At the RPBE level, the molybdenum–vacancy complex (Mo_W–V_W) in bcc W (in the lowest form on its migration path) (remark: a rival form or path lies close; the same calculation in PBEsol missed its lab check) shows a principal value of the isotropic elastic dipole tensor, P (positive = expansive) of -10.3 eV. According to r²SCAN, an In atom (bonded to 6 O at 2.14 to 2.30 Å) in amorphous In-Zn oxide (In:Zn = 1:3) (defect-free, quenched sample 7) (remark: such values missed their lab check, which had only other elements; a learned potential made the glass) has a ¹¹⁵In quadrupolar coupling constant C_Q of -171 MHz and an EFG tensor asymmetry of 0.32. At the LDA level, zinc-doped ZrO2, antipolar orthorhombic phase (Pbca), 3.12% of cation sites doped, 1.56% of oxygen sites vacant as compensation (clamped to the polar phase's (111) plane at +2% biaxial strain, in its own lowest orientation, one quasi-random Zr31ZnO63 cell) (remark: not checked against measurements) shows a shortest pseudocubic lattice parameter of 5.040 Å, a median of the three pseudocubic lattice parameters of 5.074 Å and a longest pseudocubic axis of 5.255 Å. At the DD-r2SCAN level, the aluminum–vacancy complex (Al_Ga–V_Ga) in wurtzite GaN (space group P63mc) (net spin 2 μB at charge -1 and 1 μB at charge -2) (remark: such values missed their lab check) shows a vertical photoluminescence energy for electron capture at charge -1 of 0.95 eV, a vertical optical ionization energy, electron to the conduction band, initial charge state -2 of 2.18 eV, an Eem for hole capture at q = -2 (vertical, if radiative) of 1.51 eV and a vertical photoionization energy for hole emission from charge state -1 of 2.74 eV. According to r²SCAN, an O vacancy holding one H (charge 0; as H on metal; the missing O was bonded to 2 Ga and 1 Zn; nearest metals Zn at 1.7 Å, Ga at 2.1 Å, Ga at 2.1 Å, Ga at 3.4 Å and Zn at 3.4 Å) in a-Ga-Zn-O (cation ratio Ga:Zn = 1:2) (remark: not checked against measurements; a learned potential made the glass; it may ionize in a larger cell; this form is never the stable one in HSE06) has a standard deviation of the full EPR spectrum due to In, Ga and H hyperfine splittings of 128.3 mT, an RMS field spread σB of the whole In, Ga and H EPR hyperfine pattern about its center of gravity (largest single-nucleus contribution excluded) of 15.4 mT and a participation ratio P of the spin distribution (~160-atom cell, whole cell = 1) of 0.036. At the ωB97M-V/SMD//B3LYP-D4 level, HBr attack on a GaCl2(H2O)-NH2 cluster representing GaN with Ga–N bond rupture in aqueous medium (3 further explicit waters, etchant at 1 mol/L, its parts already together, a path on which the metal first binds the new group) (remark: this method missed its lab check; includes the metal's uptake of water; the metal may hold too few waters) shows a ΔG‡(TS1) vs. separated reactants (Ga–Br formation, 25 °C) of 7.7 kJ mol⁻¹. According to r²SCAN, a single Y impurity in OSG (SiCOH) with a CH3/Si ratio of 1 (charge 0, mean over cells' lowest sites) (remark: not checked against measurements; the glass is a bond-switching model) has an incorporation energy with respect to bulk Y of 0.90 eV and an E_sol vs. isolated Y atom of -3.21 eV. According to optB86b-vdW on r2SCAN geometries, tantalum diffusion via vacancies in hexagonal AlTi2N (space group P63/mmc) (on Al's site, paired with a vacancy of Al) (remark: the same calculation in r2SCAN missed its lab check; diffusion in real samples may be far faster) has an Ea for diffusion, equilibrium cv, vs. bulk Al of 3.99 eV. According to HSE06-D3(BJ) on r2SCAN+rVV10 geometries, 1H-WS2 monolayer (free-standing) with two nearest-possible S vacancies on opposite faces, plus one F atom (remark: r2SCAN+rVV10 missed the one such barrier measured; bonds of the sheet break open; only between two bound sites, not for getting free; partly strain, at r2SCAN+rVV10's lattice constant) has a through-sheet diffusion barrier measured from the landing position of 2.69 eV. At the PBEsol on HSE06 geometries level, a calcium dopant on a gallium site in β-Ga2O3 (charge +1, spin 1, on the Ga site with 6 O at a mean 2.00 Å, about C1 symmetry, nucleus: Ga with 4 O at 1.81 to 1.88 Å, 3.59 Å from the atom with the most spin) (remark: the sign means little, as η is near 1) shows a CQ(⁶⁹Ga) of -28.9 MHz. At the ωB97M-V/SMD//B3LYP-D4 level, the InCl2(H2O)-OIn(OH)2(H2O) cluster model of In2O3 at the first transition state of indium–oxygen bond scission by HF2⁻ in water (3 further explicit waters, etchant at 1 mol/L, a path on which the metal first binds the new group; at this point: In-F forms) shows a WBI(In–O_leaving) of 0.37, an IAO charge on the central In atom of 1.32 e, a leaving-oxygen IAO charge of -0.91 e and a Wiberg index of the developing In···F bond of 0.07. At the HSE06 level, Y on Zr's site next to Y on Zr's site in ZrSiO4 (space group I41/amd) (charge -1, spin 1/2, about Cs symmetry, nucleus: Y with 8 O at 2.22 to 2.47 Å, part of the defect, 2.47 Å from the atom with the most spin) (remark: the isotropic part lacks core polarization) shows a smallest-magnitude principal value of the ⁸⁹Y hyperfine tensor of 2.82 MHz, an intermediate-magnitude principal value of the ⁸⁹Y hyperfine tensor of 2.90 MHz and a ⁸⁹Y HFC principal value (largest in magnitude) of 3.04 MHz.